crystal	system	functional	result
aqueous [Ru(C2H7NO)(OH)(H2O)4]⁺	octahedral, singlet, ligand bound by 1 amine N, protonated at alcohol O; ligand, in any protonation state: ethanolamine	ωB97M-V/SMD//B3LYP-D4 with no outer waters	HOMO energy -7.588 eV; energy of the lowest unoccupied molecular orbital (which may be diffuse) 0.532 eV; continuum-model energy of solvation -336.7 kJ/mol; dipole moment in the center-of-mass frame 12.11 D
aqueous-phase [Ni(C₅H₇O₂)₂(H₂O)₂]	octahedral, triplet, ligand bound by 4 carbonyl O; ligand, in any protonation state: acetylacetonate	ωB97M-V/SMD//B3LYP-D4 with no outer waters	HOMO energy -8.551 eV; energy of the lowest unoccupied molecular orbital (which may be diffuse) 0.737 eV; continuum-model energy of solvation -85.9 kJ/mol; total dipole μ_tot 1.39 D
aqueous [Pt(C2H7NO)2]²⁺	square planar, singlet, ligand bound by 2 alcohol OH and 2 amine N, protonated at coordinated alcohol O ×2; ligand, in any protonation state: ethanolamine	ωB97M-V/SMD//B3LYP-D4 with no outer waters	HOMO energy -9.900 eV; energy of the lowest unoccupied molecular orbital (which may be diffuse) 0.659 eV; continuum-model energy of solvation -818.6 kJ/mol; dipole moment in the center-of-mass frame 2.90 D
[Ce(C₇H₄O₃)(H₂O)₆]⁺(aq)	square antiprismatic, doublet, ligand bound by 1 carboxyl O and 1 phenolic O; ligand, in any protonation state: salicylate	ωB97M-V/SMD//B3LYP-D4 with no outer waters	HOMO energy -8.029 eV; energy of the lowest unoccupied molecular orbital (which may be diffuse) 0.292 eV; continuum-model energy of solvation -567.2 kJ/mol; dipole moment in the center-of-mass frame 32.25 D
[Ca(NH₂OH)(OH)(H₂O)₆]⁺(aq)	dodecahedral, singlet, ligand bound by 1 amine N, protonated at O on N; ligand, in any protonation state: hydroxylamine	ωB97M-V/SMD//B3LYP-D4 with no outer waters	HOMO energy -9.469 eV; energy of the lowest unoccupied molecular orbital (which may be diffuse) 0.417 eV; continuum-model energy of solvation -370.0 kJ/mol; dipole moment in the center-of-mass frame 13.49 D
[TeO₂(C₂H₄NO₂)₂(OH)]⁻ anion in water	distorted octahedral, singlet, ligand bound by 2 amine N and 1 carboxyl O; ligand, in any protonation state: glycinate	ωB97M-V/SMD//B3LYP-D4 with no outer waters	HOMO energy -9.993 eV; energy of the lowest unoccupied molecular orbital (which may be diffuse) -0.761 eV; continuum-model energy of solvation -358.6 kJ/mol; dipole moment in the center-of-mass frame 10.62 D
aqueous [Al(C10H13N2O8)(H2O)]	octahedral, singlet, ligand bound by 2 amine N and 3 carboxyl O, protonated at carboxyl O; ligand, in any protonation state: ethylenediaminetetraacetate	ωB97M-V/SMD//B3LYP-D4 with no outer waters	HOMO energy -10.256 eV; energy of the lowest unoccupied molecular orbital (which may be diffuse) 0.706 eV; continuum-model energy of solvation -228.5 kJ/mol; total dipole μ_tot 17.36 D
[Bi(C₆H₄O₇)(H₂O)₃]⁻ anion in water	distorted pentagonal pyramidal, singlet, ligand bound by 1 alcohol O and 2 carboxyl O; ligand, in any protonation state: citrate	ωB97M-V/SMD//B3LYP-D4 with no outer waters	HOMO energy -9.439 eV; energy of the lowest unoccupied molecular orbital (which may be diffuse) 0.747 eV; continuum-model energy of solvation -467.3 kJ/mol; dipole moment in the center-of-mass frame 28.53 D
[Co(C₁₀H₁₃N₂O₈)(H₂O)]⁻ anion in water	distorted octahedral, quartet, ligand bound by 2 amine N and 3 carboxyl O, protonated at carboxyl O; ligand, in any protonation state: ethylenediaminetetraacetate	ωB97M-V/SMD//B3LYP-D4 with no outer waters	HOMO energy -8.777 eV; energy of the lowest unoccupied molecular orbital (which may be diffuse) 0.833 eV; continuum-model energy of solvation -373.7 kJ/mol; dipole moment in the center-of-mass frame 19.10 D
aqueous-phase [Ce(CH₃O₃S)(H₂O)₈]2+	tricapped trigonal prismatic, doublet, ligand bound by 1 sulfuryl O; ligand, in any protonation state: methanesulfonate	ωB97M-V/SMD//B3LYP-D4 with no outer waters	HOMO energy -9.230 eV; energy of the lowest unoccupied molecular orbital (which may be diffuse) 0.249 eV; continuum-model energy of solvation -985.2 kJ/mol; dipole moment in the center-of-mass frame 18.13 D
aqueous [La(C2H5O7P2)(H2O)5]	distorted dodecahedral, singlet, ligand bound by 3 phosphoryl O, protonated at alcohol O and phosphoryl O; ligand, in any protonation state: 1-hydroxyethane-1,1-diphosphonate	ωB97M-V/SMD//B3LYP-D4 with no outer waters	HOMO energy -9.272 eV; energy of the lowest unoccupied molecular orbital (which may be diffuse) 0.370 eV; continuum-model energy of solvation -478.7 kJ/mol; total dipole μ_tot 33.92 D
aqueous [Ti(C2H4NO2)(OH)(H2O)3]²⁺	distorted octahedral, singlet, ligand bound by 1 O on N and 1 carbonyl O, protonated at amide N; ligand, in any protonation state: acetohydroxamate	ωB97M-V/SMD//B3LYP-D4 with no outer waters	HOMO energy -10.179 eV; energy of the lowest unoccupied molecular orbital (which may be diffuse) -0.788 eV; continuum-model energy of solvation -879.1 kJ/mol; dipole moment in the center-of-mass frame 6.65 D